Calculated properties

Se on O's site in ZnInGaO4 (space group R3m) (site 3a at 0 0 0.36, in the growth that favours it most) was studied in r2SCAN with HSE06 band edges (remark: further charges may be stable), where its defect formation energy of the +4 charge state for EF at the valence band edge equals -1.88 eV, its defect formation energy of the +3 charge state for EF at the valence band edge equals -0.71 eV, its defect formation energy of the +2 charge state for EF at the valence band edge equals -0.06 eV, its defect formation energy of the +1 charge state for EF at the valence band edge equals 0.88 eV and its defect formation energy of the 0 charge state for EF at the valence band edge equals 2.10 eV.

Within r2SCAN+rVV10 with HSE06 band edges, Ni_W in ordered W0.5Mo0.5S2 (space group Amm2) (at the chemical potential limit most favorable to the defect) is found to have a defect formation energy of the -4 charge state for EF at the valence band edge of 8.44 eV.

F_Se in ordered ZnTe0.75Se0.25 (space group P-43m) (at the chemical potential limit most favorable to the defect) was studied in r2SCAN+rVV10 with HSE06 band edges, where its defect formation energy of the +1 charge state for EF at the valence band edge equals 0.56 eV, its defect formation energy of the 0 charge state for EF at the valence band edge equals 2.48 eV and its defect formation energy of the -1 charge state for EF at the valence band edge equals 3.31 eV.

Within r2SCAN with HSE06 band edges, Sr_Ag in AgScSe2 (space group P-3m1) (at the chemical potential limit most favorable to the defect) is found to have a defect formation energy of the +1 charge state for EF at the valence band edge of 0.39 eV and a defect formation energy of the 0 charge state for EF at the valence band edge of 1.90 eV.